| Formula | Space group | expt. | Functional | Result |
|---|---|---|---|---|
| Tl₂Ba₂Ca₃Cu₄O₁₂ | I4/mmm, #139 | - | r2SCAN | magnetic moment 0.00 μ_B/atom |
| AlTaO4 | Pbcn | - | r2SCAN | elongation of the equilibrium crystal habit 1.07; Wulff shape flatness 1.017; percentage area of the main crystallographic form in the equilibrium habit 28 %; weighted surface energy of the Wulff shape 1.43 J/m2; formation energy ΔEf for a 5 nm crystallite -3.093 eV per atom; Wulff crystal sphericity 0.93 |
| MnAl₅ | R3̄c, #167 | - | r2SCAN | mean E_vac for a set of vacancies 0.64 eV |
| RbSbS2 | P-1 | - | r²SCAN+rVV10 | magnetic moment 0.00 μ_B/atom |
| NbSe₅ | Cmcm, #63 | - | r²SCAN+D4 | interlayer sliding barrier 3.21 meV Å⁻²; energy barrier for interlayer sliding at the more resistant gap if two exist 3.21 meV Å⁻² |
| Sb₂Se₃ | P2₁/c, #14 | Sb2Se3 (Pnma): density = 5.81 g/cm³ (300 K), cohesive energy = 2.82 eV per atom (heats of formation) | r²SCAN+rVV10 | mass per unit volume 5.57 g/cm³; formation energy ΔEcp relative to the most competing phases 25 meV atom⁻¹; atomization energy per atom 3.00 eV per atom |
| LiLuCl4 | P2/c | - | r2SCAN | rigidity modulus 11 GPa; E-modulus 28 GPa |
| AgInTeSe | Cc | - | r²SCAN+rVV10 | average volume per atom 30.5 Å^3/atom |